Calculated properties

We ran rSCAN on As substituting for Pb in Ca2Au2Pb (space group P4/mbm) (1 in 6) and found that its density of states within about 0.4 eV of the Fermi level is 0.378 states/eV per atom.